Calculated properties

1. Pd2Ge (space group P63/mmc): DFT-LDA density of states N(E) averaged over approximately E_F ± 0.2 eV 0.549 states/eV per atom
2. monoclinic TaPtSe3Te (space group Cm), +2% biaxial strain parallel to (100): MS-B86bl density of states N(E) averaged over approximately E_F ± 0.2 eV 0.533 states/eV per atom
3. A15 Cr3Ir, at p = 10 GPa: GGA-PBEsol density of states N(E) averaged over approximately E_F ± 0.2 eV 1.399 states/eV per atom
4. orthorhombic Hf3MoCo2Ge3 (space group Amm2): rSCAN density of states N(E) averaged over approximately E_F ± 0.2 eV 0.504 states/eV per atom
5. VW2Si6 (space group Immm), +1.6% uniaxial strain along [100], other dimensions held: r²SCAN density of states N(E) averaged over approximately E_F ± 0.2 eV 0.286 states/eV per atom, strain-induced change in total energy 3.616 meV per atom, applied uniaxial stress (σ > 0 for tension) 5.585 GPa
6. HfTiVSe6 (space group Cm): BEEF-vdW density of states N(E) averaged over approximately E_F ± 0.2 eV 0.486 states/eV per atom, spin polarization near E_F 77.28 %, maximum site-projected spin moment 1.268 μ_B
7. monoclinic Ti2WSe6 (space group C2/m): TASK density of states N(E) averaged over approximately E_F ± 0.2 eV 0.491 states/eV per atom
8. tetragonal Co4ZnGa3 (space group P4/mmm): AM05 density of states N(E) averaged over approximately E_F ± 0.2 eV 0.380 states/eV per atom
9. monoclinic TaSi2 (space group C2/m): GGA-PBEsol density of states N(E) averaged over approximately E_F ± 0.2 eV 0.520 states/eV per atom
10. rhombohedral Mg2PdGaO6 (space group R3): GGA-PBEsol density of states N(E) averaged over approximately E_F ± 0.2 eV 0.584 states/eV per atom
11. monoclinic CoAl2Sn2 (space group C2/m): mBEEF density of states N(E) averaged over approximately E_F ± 0.2 eV 0.395 states/eV per atom
12. monoclinic NiPd5In4 (space group C2/m): r2SCAN+rVV10 (remark: doubtful) density of states N(E) averaged over approximately E_F ± 0.2 eV 0.388 states/eV per atom
13. NiSbSn (space group R-3m), -1.5% biaxial strain in the (0001) plane: r²SCAN density of states N(E) averaged over approximately E_F ± 0.2 eV 0.504 states/eV per atom, strain-induced change in total energy 0.827 meV per atom, average in-plane stress (tensile positive) -0.348 GPa
14. Ti2MoSe2Te4 (space group P3m1), on the lattice of W2MoSe2Te4: r2SCAN+rVV10 density of states N(E) averaged over approximately E_F ± 0.2 eV 0.521 states/eV per atom
15. TaPtS4 (space group P2/m), at 0.5 GPa: vdW-DF-cx density of states N(E) averaged over approximately E_F ± 0.2 eV 0.537 states/eV per atom
16. monoclinic Zr2TiWN4 (space group C2/m), -1.5% biaxial strain parallel to (100), zero out-of-plane strain: GGA-PBEsol density of states N(E) averaged over approximately E_F ± 0.2 eV 0.338 states/eV per atom, strain-induced change in total energy 10.67 meV per atom, average in-plane stress (tensile positive) -10.73 GPa